Calculated properties

| compound | symmetry | theory | remark | ΔE_mix vs. Pm3̄m CuZn and Pm3̄m CuPd [meV per atom] |
|---|---|---|---|---|
| Cu3Zn2Pd | P-3m1 | PET-MAD-S 1.6 (machine-learned potential) | doubtful: the cell and its end members may not have kept one structure | -81.35 |